## thortveitite-type Sc2Ge2O7 (C2/m), (110) surface, ending in 2 O over Sc
DFT (r2SCAN) results
filled surface states above valence top: 0.41 eV
tensile surface stress averaged over directions: 1.9 N/m

## Ni0.5Co1.5GeO4 (Fd-3m), random alloy
r2SCAN+U results
mean nearest neighbour distances (Ni–O): 2.07 Å
mean nearest neighbour distances (Co–O): 2.09 Å

## NiPt3 (P4/mmm), (100)-oriented surface, a half layer of Pt termination above NiPt
DFT (r2SCAN) results
outer atoms move out from slab middle (Pt): -0.23 Å

## Au2HfIn (Fm-3m), (111) surface, ending in half a plane of In over Au
DFT (r2SCAN) results
tensile surface stress averaged over directions: 2.5 N/m

## Ca2Bi2O5 (P21/c), Bi–Ca exchange defect, charge: 0
DFT (r2SCAN) results
energy to exchange two nearby atoms: 0.59 eV

## NbN (I41md), (103) surface, ending in N over NbN, from the bulk band edges
hybrid DFT (HSE06) results
electron affinity: 3.2 eV

## α-quartz SiO2 (P3221), interstitial O next to interstitial O
hybrid DFT (HSE06) results
remark: O_i–O_i(-3) is lower with its parts further apart; O_i–O_i(-3) may not be converged
binding energy (positive if they attract) (Fermi level at the conduction band's bottom): -4.95 eV

## calcium ferrite-type SrSc2O4, (100)-oriented surface, Sr termination above O
DFT (r2SCAN) results
empty surface states below conduction bottom: 0.96 eV
tensile surface stress averaged over directions: -0.5 N/m

## CaSc2S4 (Pnma), F_{S} defect, 4c site (0.47, 0.25, 0.28), most favorable growth conditions for this defect
r2SCAN with HSE06 band edges results
formation energy with Fermi level at valence band top (charge +1): -1.05 eV
formation energy with Fermi level at valence band top (charge 0): 1.19 eV

## Ag2InGaO4 (P-3m1), Dy on Ag's site
r2SCAN with HSE06 band edges results
remark: further charges may be stable; 4f levels left out
transition level above valence band (+2/+1): 1.57 eV
transition level below conduction band (+2/+1): 0.18 eV
transition level above valence band (+1/0): 1.70 eV
transition level below conduction band (+1/0): 0.05 eV

## Cu2InAlS4 (I-4), H_{i} defect
hybrid DFT (HSE06) results
transition level above valence band (+1/-1): 1.30 eV
transition level below conduction band (+1/-1): 0.77 eV

## CuC2N3 (Cmcm), (010)-oriented surface, N termination above 2 C, from the bulk band edges
hybrid DFT (HSE06) results
ionization potential: 6.8 eV